formula; symmetry; case; method; remark; result
MoP; P-6m2; W migration by the vacancy mechanism, on Mo's site, paired with a vacancy of Mo; r2SCAN; "not checked against measurements; a structure wasn't relaxed in its final electronic state; activation energies built on it missed their lab check"; "Em in the (001) plane 4.45 eV; upper limit on the migration energy for diffusion in all three dimensions 5.58 eV; highest saddle-point energy for solute jumps, relative to the most stable solute–vacancy pair 4.45 eV"
W atom inserted into amorphous Si4O5N2; -; EF − E_VBM = Eg/2; PBEsol on r2SCAN geometries; "not checked against measurements; a learned potential made the glass; no lower charge was tried"; stable charge state q 0.00 e